Task: estimate the GGA-PBEsol result for SrCa2Te3 in P-3m1, trigonal.
Answer: static dielectric constant κ 12.2

Q: What does MACE-MPA-0+D3(BJ) (machine-learned potential) give for YSeI in Pmmn, orthorhombic ((001) plane strained biaxially by -2%)?
A: The V/N is 34.1 A^3/atom.